{"compound": "Pb2STe", "space_group": "R-3m", "system": "at 2 GPa", "method": "r²SCAN+rVV10", "average volume per atom [A^3/atom]": 28.9}
{"compound": "TiRhCu2 intermetallic", "space_group": "P4/nmm", "method": "DFT (PBEsol)", "average volume per atom [A^3/atom]": 13.1}
{"compound": "cesium aluminum telluride CsAlTe2", "space_group": "I4/mcm", "method": "DFT (PBEsol)", "average volume per atom [A^3/atom]": 35.6}
{"compound": "lithium tetraselenophosphate", "space_group": "P-43m", "method": "DFT (r2SCAN)", "average volume per atom [A^3/atom]": 30.5}
{"compound": "W2NbIr intermetallic", "space_group": "Ama2", "method": "DFT (PBEsol)", "average volume per atom [A^3/atom]": 15.8}
{"compound": "CuInSSe", "space_group": "I212121", "method": "hybrid DFT (HSE06)", "average volume per atom [A^3/atom]": 23.1}
{"compound": "hafnium titanium silicide HfTiSi4", "space_group": "C2/m", "method": "SG4", "average volume per atom [A^3/atom]": 14.8}
{"compound": "titanium copper germanide Ti2CuGe", "space_group": "P4/mmm", "system": "-0.5% biaxial strain in the (001) plane", "method": "hybrid DFT (HSE06)", "average volume per atom [A^3/atom]": 14.7}
{"compound": "As1 Ga3 In1 N1 P2", "space_group": "Pmm2", "system": "+1.5% biaxial strain in the (001) plane", "method": "DFT (r2SCAN)", "average volume per atom [A^3/atom]": 19.8}
{"compound": "copper mercury aluminum selenide CuHg2AlSe4", "space_group": "I-42m", "method": "PET-OMAD-S (machine-learned potential)", "average volume per atom [A^3/atom]": 24.8}
{"compound": "strontium silver oxide SrAgO2", "space_group": "P4/mmm", "method": "DFT (PBEsol)", "average volume per atom [A^3/atom]": 14.5}
{"compound": "lithium osmium chloride Li2OsCl6", "space_group": "R-3", "method": "r²SCAN+D3(BJ)", "average volume per atom [A^3/atom]": 20.8}